Computed values

monoclinic HfO2, titanium interstitial defect (Ti_i), charge +1, spin 1/2, about Ci symmetry, nucleus: Ti with 6 O at 2.02 to 2.52 Å and 2 Hf at 2.51 Å, part of the defect and with the most spin
functional: HSE06 hybrid DFT
remark: transition-metal guests' couplings missed their lab check; the orbital term is left out, and may be large
axial component of the ⁴⁷Ti hyperfine tensor, (A∥ − a_iso)/2: -8.38 MHz

beta-Si3N4 (P63/m), interstitial Ti, charge +2, spin 1, about S6 symmetry, nucleus: Ti with 6 N at 2.39 Å, part of the defect and with the most spin
functional: PBEsol on HSE06 geometries
remark: transition-metal guests' couplings missed their lab check; the orbital term is left out, and may be large
axial component of the ⁴⁷Ti hyperfine tensor, (A∥ − a_iso)/2: -0.06 MHz

C (No. 227), titanium on a lattice site (TiC), charge -1, spin 1/2, about D2d symmetry, nucleus: Ti with 12 C at 1.85 to 2.58 Å, part of the defect and with the most spin
functional: HSE06 hybrid DFT
remark: transition-metal guests' couplings missed their lab check; the orbital term is left out, and may be large
axial component of the ⁴⁷Ti hyperfine tensor, (A∥ − a_iso)/2: 12.0 MHz

rutile TiO2 (P42/mnm), vacancy of O, charge 0, spin 1, about C1 symmetry, nucleus: Ti with 6 O at 2.00 to 2.03 Å, with the most spin
functional: r2SCAN on HSE06 geometries
remark: hardly checked against measurements for such a metal; the orbital term is left out, and may be large; in a test radical the isotropic part was over 25% off the all-electron value
axial component of the ⁴⁷Ti hyperfine tensor, (A∥ − a_iso)/2: 4.05 MHz

diamond cubic Si (No. 227), titanium interstitial defect (Ti_i), charge +1, spin 3/2, about Td symmetry, nucleus: Ti with 10 Si at 2.47 to 2.77 Å, part of the defect and with the most spin
functional: r2SCAN on HSE06 geometries
remark: transition-metal guests' couplings missed their lab check; the orbital term is left out, and may be large; in a test radical the isotropic part was over 25% off the all-electron value
axial component of the ⁴⁷Ti hyperfine tensor, (A∥ − a_iso)/2: 0.00 MHz

wurtzite GaN (P63mc), interstitial Ti, charge +3, spin 1/2, about Cs symmetry, nucleus: Ti with 6 N at 1.83 to 2.68 Å and 5 Ga at 2.46 to 2.58 Å, part of the defect and with the most spin
functional: HSE06 hybrid DFT
remark: transition-metal guests' couplings missed their lab check; the orbital term is left out, and may be large
axial component of the ⁴⁷Ti hyperfine tensor, (A∥ − a_iso)/2: 14.8 MHz

4H-SiC (No. 186), titanium interstitial defect (Ti_i), 4H polytype, charge +3, spin 1/2, about Cs symmetry, nucleus: Ti with 6 C at 1.96 to 2.42 Å and 6 Si at 2.23 to 2.54 Å, part of the defect and with the most spin
functional: PBEsol on HSE06 geometries
remark: transition-metal guests' couplings missed their lab check; a mean over unlike nuclei or directions; the orbital term is left out, and may be large
axial component of the ⁴⁷Ti hyperfine tensor, (A∥ − a_iso)/2: 7.23 MHz

baddeleyite (ZrO2), titanium at the zirconium position (TiZr), charge +2, spin 1, about C1 symmetry, nucleus: Ti with 7 O at 1.89 to 2.17 Å, part of the defect, 2.11 Å from the atom with the most spin
functional: r2SCAN on HSE06 geometries
remark: transition-metal guests' couplings missed their lab check; a lower, rearranged state exists; the orbital term is left out, and may be large; in a test radical the isotropic part was over 25% off the all-electron value
axial component of the ⁴⁷Ti hyperfine tensor, (A∥ − a_iso)/2: -0.07 MHz

HfZrO4 (Pc), Ti on Hf's site, polar orthorhombic phase, Hf and Zr in alternate (001) planes, charge +2, spin 1, about C1 symmetry, nucleus: Ti with 7 O at 1.90 to 2.21 Å, part of the defect, 2.21 Å from the atom with the most spin
functional: PBEsol on HSE06 geometries
remark: transition-metal guests' couplings missed their lab check; a lower, rearranged state exists; the orbital term is left out, and may be large
axial component of the ⁴⁷Ti hyperfine tensor, (A∥ − a_iso)/2: 0.02 MHz